| crystal | method | remark | lattice component of the thermal conductivity at 300 K [W/m-K] |
|---|---|---|---|
| amorphous cobalt-iron-scandium-boron (45 at.% Co, 28 at.% Fe, 5 at.% Sc and 22 at.% B) | DFT (r2SCAN) | a learned potential made the glass; this method failed its lab check | 0.88 |
| amorphous iron-cobalt-yttrium (53 at.% Fe, 33 at.% Co and 14 at.% Y) | DFT (r2SCAN) | a learned potential made the glass; this method failed its lab check | 0.72 |
| amorphous iron-aluminum-boron (74 at.% Fe, 13 at.% Al and 13 at.% B) | DFT (r2SCAN) | a learned potential made the glass; this method failed its lab check | 0.93 |
| amorphous Fe₃P | DFT (r2SCAN) | a learned potential made the glass; this method failed its lab check | 0.83 |
| amorphous Fe80B14Si6 | DFT (r2SCAN) | a learned potential made the glass; this method failed its lab check | 0.92 |
| amorphous nickel-tungsten-phosphorus (78 at.% Ni, 8 at.% W and 14 at.% P) | DFT (r2SCAN) | a learned potential made the glass; this method failed its lab check | 0.85 |
| amorphous Co69Y24B7 | DFT (r2SCAN) | a learned potential made the glass; this method failed its lab check | 0.60 |
| amorphous Co42Fe39B10P9 | DFT (r2SCAN) | a learned potential made the glass; this method failed its lab check | 0.87 |
| amorphous Co67B12Fe11Ta10 | DFT (r2SCAN) | a learned potential made the glass; some cells are partly ordered; this method failed its lab check | 0.74 |
| amorphous Co75Ti14B11 | DFT (r2SCAN) | a learned potential made the glass; this method failed its lab check | 0.95 |
| amorphous Ni46Co38B16 | DFT (r2SCAN) | a learned potential made the glass; this method failed its lab check | 0.99 |
| amorphous iron-tungsten-silicon-boron (69 at.% Fe, 5 at.% W, 15 at.% Si and 11 at.% B) | DFT (r2SCAN) | a learned potential made the glass; this method failed its lab check | 0.79 |